Simulation summary

vacuum-separated ZrO2 (100) slab containing 8 cation planes and constructed from the antipolar orthorhombic structure (space group Pbca), hkl relative to a 10.1 Å × 5.3 Å × 5.1 Å cell, unpassivated | r²SCAN+rVV10 (remark: the same calculation in HSE06 missed its lab check; the k-mesh can miss a band edge) | ionisation energy (from the bulk band edge, mean of both faces): 7.75 eV
unsupported (011) thin film of polar orthorhombic HfO2 (space group Pmn21) with a thickness of 4 metal-atom layers, indexed to lattice parameters 3.4, 5.1 and 3.8 Å, clean slab, sides designated by its bulk-truncated polarization | r²SCAN+rVV10 (remark: not checked against measurements; the film left that phase as it relaxed, and what it became depends on the search; the k-mesh can miss a band edge) | ionisation energy (polarization's positive face): 6.79 eV | ionisation energy (polarization's negative face): 6.79 eV | electron affinity (polarization's positive face): 2.44 eV | electron affinity (polarization's negative face): 2.45 eV | calculated band gap (counting any surface states): 4.3 eV